Calculated properties

r2SCAN gives Sn$_{3}$Cu$_{2}$Y$_{2}$ (Cmcm) a mean interband ε2 from 800 to 2500 nm of 29.
r2SCAN predicts that Sn$_{3}$Ag$_{2}$Ca$_{3}$ (Cmcm) has a mean interband ε2 from 800 to 2500 nm of 18.
r2SCAN+rVV10 predicts that Ag$_{5}$NaCl$_{8}$ (I-4) has a mean interband ε2 from 800 to 2500 nm of 5.1.
r2SCAN predicts that Ga$_{3}$Zn$_{4}$Th (P4/mmm) has a mean interband ε2 from 800 to 2500 nm of 36.
r2SCAN predicts that Zr2ZnSi (P21/m) has a mean interband ε2 from 800 to 2500 nm of 22.
r2SCAN+rVV10 predicts that PdNb$_{2}$S$_{6}$ (C2/m) has a mean interband ε2 from 800 to 2500 nm of 4.7.
r2SCAN gives Rh$_{4}$ScSr$_{2}$Sb$_{3}$ (P-4m2) a mean interband ε2 from 800 to 2500 nm of 29.
r2SCAN predicts that YPtSn2 (Cmcm) has a mean interband ε2 from 800 to 2500 nm of 29.
r2SCAN+rVV10 predicts that SnLa$_{4}$AsS$_{2}$ (P2/m) has a mean interband ε2 from 800 to 2500 nm of 8.0.
r2SCAN predicts that BiPd$_{5}$ (C2/m) has a mean interband ε2 from 800 to 2500 nm of 59.
r2SCAN predicts that GaMoHf$_{2}$ (P4/mmm) has a mean interband ε2 from 800 to 2500 nm of 24.
r2SCAN gives Al$_{4}$CoBa (Pmma) a mean interband ε2 from 800 to 2500 nm of 24.
r2SCAN predicts that shandite-type In$_{2}$Rh$_{3}$S$_{2}$ has a mean interband ε2 from 800 to 2500 nm of 18.
r2SCAN predicts that MgLu$_{2}$Ge$_{2}$ (P4/mbm) has a mean interband ε2 from 800 to 2500 nm of 18.
r2SCAN predicts that GaPd$_{4}$La$_{2}$Sb$_{3}$ (P-4m2) has a mean interband ε2 from 800 to 2500 nm of 23.
r2SCAN predicts that AuRhRu$_{2}$La$_{6}$ (R3) has a mean interband ε2 from 800 to 2500 nm of 34.